compound, system, functional, remark, result
a Si dangling bond (backed by two Si and one O) near the interface of HfO2/SiO2 on Si(001), "0.6 Å into the Si from interface 1, the upper (001) face of Si against SiO2, total charge 0, reaction: Si• + H2 → Si-H + H", LC-ωPBE, "one path at one site in one model; the released atom ends up bonded, not free; the same calculation in HSE06 missed its lab check", "formation energy of the initial state from the neutral dangling bond and gas-phase H₂ -0.19 eV; TS energy referenced to the separated reactants, neutral dangling bond and gas-phase H₂ 1.25 eV; ΔEFS vs. DB⁰ + H₂(g) 0.35 eV; ΔE_rxn (separated reactants → separated products) 0.89 eV"
"dangling bond on a germanium atom with two Ge and one O nearest neighbors, in the vicinity of the GeO₂/Ge(001) interface", "0.9 Å into the Ge from interface 1, total charge 0, reaction: Ge• + H2 → Ge-H + H", LC-ωPBE, "one path at one site in one model; the released atom ends up bonded, not free; not checked against measurements", "formation energy of the initial state from the neutral dangling bond and gas-phase H₂ 0.38 eV; TS energy referenced to the separated reactants, neutral dangling bond and gas-phase H₂ 1.58 eV; ΔE_rxn (separated reactants → separated products) 1.35 eV"
a C dangling bond (backed by three Si) near the interface of nitrided SiO2 on 4H-SiC(11-20), "0.7 Å into the 4H-SiC from interface 2, total charge 0, reaction: C• + H2 → C-H + H", RPBE, one path at one site in one model; the same calculation in HSE06 missed its lab check, "formation energy of the initial state from the neutral dangling bond and gas-phase H₂ 0.24 eV; TS energy referenced to the separated reactants, neutral dangling bond and gas-phase H₂ 0.87 eV; ΔEFS vs. DB⁰ + H₂(g) 0.48 eV; ΔE_rxn (separated reactants → separated products) 0.32 eV"
"dangling bond on a silicon atom with two Si and one O nearest neighbors, in the vicinity of the HfO₂/Si(001) interface", "0.6 Å into the Si from interface 2, the lower (001) face of Si against HfO2, total charge 0, reaction: Si• + H2 → Si-H + H", LC-ωPBE, "one path at one site in one model; the released atom ends up bonded, not free; the same calculation in HSE06 missed its lab check", "formation energy of the initial state from the neutral dangling bond and gas-phase H₂ 0.23 eV; TS energy referenced to the separated reactants, neutral dangling bond and gas-phase H₂ 0.95 eV; ΔEFS vs. DB⁰ + H₂(g) 0.32 eV; ΔE_rxn (separated reactants → separated products) 0.83 eV"
N dangling bond (backed by two Si) near the interface of Si₃N₄ on the polar faces of Al₀.₂₅Ga₀.₇₅N, "3.3 Å into the amorphous Si3N4 from interface 1, the metal face, (0001), of Al0.25Ga0.75N against Si3N4, total charge 0, reaction: N• + H2 → N-H + H", r2SCAN+rVV10, one path at one site in one model; not checked against measurements, "formation energy of the initial state from the neutral dangling bond and gas-phase H₂ 0.34 eV; TS energy referenced to the separated reactants, neutral dangling bond and gas-phase H₂ 0.52 eV; ΔEFS vs. DB⁰ + H₂(g) -0.19 eV; ΔE_rxn (separated reactants → separated products) -0.09 eV"
"Si dangling bond bonded to two Si atoms and one Ge atom near the interface of a HfO₂/SiO₂ gate stack on strained Si₀.₅Ge₀.₅(001), Si₀.₅Ge₀.₅ at the in-plane lattice constant of Si", "0.6 Å into the Si0.5Ge0.5 from interface 4, the lower (001) face of Si0.5Ge0.5 against SiO2, total charge 0, reaction: Si• + H2 → Si-H + H", r2SCAN+rVV10, "one path at one site in one model; the released atom ends up bonded, not free; the same calculation in HSE06 missed its lab check", "formation energy of the initial state from the neutral dangling bond and gas-phase H₂ 0.18 eV; TS energy referenced to the separated reactants, neutral dangling bond and gas-phase H₂ 1.17 eV; ΔE_rxn (separated reactants → separated products) 1.31 eV"
"Si₂Ge≡Si• defect at the SiO₂/Si₀.₇₅Ge₀.₂₅(110) interface, Si₀.₇₅Ge₀.₂₅ pseudomorphic to Si", "0.8 Å into the Si0.75Ge0.25 from interface 2, total charge 0, reaction: Si• + H2 → Si-H + H", HISS, "one path at one site in one model; the released atom ends up bonded, not free; the same calculation in HSE06 missed its lab check", "formation energy of the initial state from the neutral dangling bond and gas-phase H₂ 0.20 eV; TS energy referenced to the separated reactants, neutral dangling bond and gas-phase H₂ 1.37 eV; ΔEFS vs. DB⁰ + H₂(g) 0.90 eV; ΔE_rxn (separated reactants → separated products) 1.14 eV"
Ge dangling bond bonded to two Si atoms and one Ge atom near the interface between SiO₂ and fully relaxed Si₀.₂₅Ge₀.₇₅(001), "0.9 Å into the Si0.25Ge0.75 from interface 1, total charge 0, reaction: Ge• + H2 → Ge-H + H", RPBE, "one path at one site in one model; the released atom ends up bonded, not free; the same calculation in HSE06 missed its lab check", "formation energy of the initial state from the neutral dangling bond and gas-phase H₂ 0.19 eV; TS energy referenced to the separated reactants, neutral dangling bond and gas-phase H₂ 0.85 eV; ΔE_rxn (separated reactants → separated products) 1.51 eV"
SiO2 on Si(001) (model 2), "Si dangling bond (backed by three Si, a centre of the Pb family) near the interface, 1.1 Å into the Si from interface 1, total charge 0, reaction: Si• + H2 → Si-H + H", HISS, "one path at one site in one model; the released atom ends up bonded, not free; the same calculation in HSE06 missed its lab check", "formation energy of the initial state from the neutral dangling bond and gas-phase H₂ 0.16 eV; TS energy referenced to the separated reactants, neutral dangling bond and gas-phase H₂ 1.24 eV; ΔE_rxn (separated reactants → separated products) 1.11 eV"
N dangling bond (backed by three Ga) near the interface of SiO₂ on the polar faces of Al₀.₂₅Ga₀.₇₅N, "0.9 Å into the Al0.25Ga0.75N from interface 2, the N face, (000-1), of Al0.25Ga0.75N against SiO2, total charge 0, reaction: N• + H2 → N-H + H", LC-ωPBE, one path at one site in one model; not checked against measurements, formation energy of the initial state from the neutral dangling bond and gas-phase H₂ 0.03 eV; ΔEFS vs. DB⁰ + H₂(g) -0.49 eV; ΔE_rxn (separated reactants → separated products) -0.53 eV
an N dangling bond (backed by two Ga and one Al) near the interface of Al2O3 on Al0.25Ga0.75N(0001), "1.1 Å into the Al0.25Ga0.75N from interface 2, the N face, (000-1), of Al0.25Ga0.75N against Al2O3, total charge 0, reaction: N• + H2 → N-H + H", LC-ωPBE, "one path at one site in one model; the start was held apart, and is no minimum; not checked against measurements", formation energy of the initial state from the neutral dangling bond and gas-phase H₂ 0.85 eV
"In dangling-bond defect (two In–As back bonds, one In–O) in the interfacial region of HfO₂ on In-terminated InAs(001)", "0.3 Å into the InAs from interface 1, the upper cation-terminated (001) face of InAs against HfO2, total charge 0, reaction: In• + H2 → In-H + H", r2SCAN, "one path at one site in one model; the released atom ends up bonded, not free; an end point may not be fully relaxed; not checked against measurements", "formation energy of the initial state from the neutral dangling bond and gas-phase H₂ 0.17 eV; TS energy referenced to the separated reactants, neutral dangling bond and gas-phase H₂ 1.47 eV; ΔE_rxn (separated reactants → separated products) 2.03 eV"
N dangling bond (backed by two Si) near the interface of Si₃N₄ on the polar faces of GaN, "2.7 Å into the amorphous Si3N4 from interface 1, the Ga face, (0001), of GaN against Si3N4, total charge 0, reaction: N• + H2 → N-H + H", HISS, "one path at one site in one model; the bonds that change differ from those named; the released atom ends up bonded, not free; not checked against measurements", "formation energy of the initial state from the neutral dangling bond and gas-phase H₂ 0.92 eV; TS energy referenced to the separated reactants, neutral dangling bond and gas-phase H₂ 1.60 eV; ΔEFS vs. DB⁰ + H₂(g) -0.68 eV; ΔE_rxn (separated reactants → separated products) -0.31 eV"
C dangling bond (backed by three C) near the interface of SiO2 on diamond(111), "0.8 Å into the diamond from interface 2, total charge 0, reaction: C• + H2 → C-H + H", RPBE, one path at one site in one model; not checked against measurements, "formation energy of the initial state from the neutral dangling bond and gas-phase H₂ 1.16 eV; TS energy referenced to the separated reactants, neutral dangling bond and gas-phase H₂ 1.17 eV; ΔEFS vs. DB⁰ + H₂(g) 1.00 eV; ΔE_rxn (separated reactants → separated products) 0.32 eV"
"trivalent Si (one dangling bond, neighbors Ge, O and Si) near the interface between SiO₂ and (001)-oriented Si₀.₅Ge₀.₅ epitaxially strained to Si", "0.7 Å into the Si0.5Ge0.5 from interface 2, total charge 0, reaction: Si• + H2 → Si-H + H", HSE06, "one path at one site in one model; the released atom ends up bonded, not free; this method missed its lab check", "formation energy of the initial state from the neutral dangling bond and gas-phase H₂ 0.59 eV; TS energy referenced to the separated reactants, neutral dangling bond and gas-phase H₂ 1.04 eV; ΔEFS vs. DB⁰ + H₂(g) 0.44 eV; ΔE_rxn (separated reactants → separated products) 1.21 eV"
•Si≡Si3 defect near the Al₂O₃/Si(001) interface, "0.9 Å into the Si from interface 1, the upper (001) face of Si against Al2O3, total charge 0, reaction: Si• + H2 → Si-H + H", HISS, "one path at one site in one model; the bonds that change differ from those named; the released atom ends up bonded, not free; the same calculation in HSE06 missed its lab check", "formation energy of the initial state from the neutral dangling bond and gas-phase H₂ 0.34 eV; TS energy referenced to the separated reactants, neutral dangling bond and gas-phase H₂ 1.39 eV; ΔEFS vs. DB⁰ + H₂(g) -0.32 eV; ΔE_rxn (separated reactants → separated products) 1.28 eV"
•Ge≡Ge3 defect near the HfO₂/Ge(001) interface, "0.7 Å into the Ge from interface 2, the lower (001) face of Ge against HfO2, total charge 0, reaction: Ge• + H2 → Ge-H + H", r2SCAN+rVV10, "one path at one site in one model; the released atom ends up bonded, not free; an end point may not be fully relaxed; not checked against measurements", formation energy of the initial state from the neutral dangling bond and gas-phase H₂ 0.34 eV; ΔE_rxn (separated reactants → separated products) 1.49 eV
"dangling bond on a Ga atom back-bonded to two As and one O, near the interface between Al₂O₃ and GaAs(001) terminated by Ga", "0.5 Å into the GaAs from interface 2, the lower cation-terminated (001) face of GaAs against Al2O3, total charge 0, reaction: Ga• + H2 → Ga-H + H", HSE06, "one path at one site in one model; the released atom ends up bonded, not free; not checked against measurements", "formation energy of the initial state from the neutral dangling bond and gas-phase H₂ 0.34 eV; TS energy referenced to the separated reactants, neutral dangling bond and gas-phase H₂ 0.97 eV; ΔEFS vs. DB⁰ + H₂(g) 0.41 eV; ΔE_rxn (separated reactants → separated products) 1.31 eV"
Ga dangling bond back-bonded to three N atoms near the Al₂SiO₅/GaN(0001) interface, "0.9 Å into the GaN from interface 1, the Ga face, (0001), of GaN against Al2SiO5, total charge 0, reaction: Ga• + H2 → Ga-H + H", RPBE, "one path at one site in one model; the released atom ends up bonded, not free; not checked against measurements", "formation energy of the initial state from the neutral dangling bond and gas-phase H₂ 1.46 eV; TS energy referenced to the separated reactants, neutral dangling bond and gas-phase H₂ 2.13 eV; ΔE_rxn (separated reactants → separated products) 1.75 eV"